formula & case & method & remark & spring constant for stretching between aluminum and the closest nitrogen atom [eV/Å²] & bond-stretching force constant between aluminum and each of its 2nd to 4th closest nitrogen atoms [eV/Å²] \\
\hline
InN & $\mathrm{Al_{In}}$ defect, neutral & DFT (PBEsol) & the host's gap nearly or wholly closes in this functional & 6.6 & 6.0 \\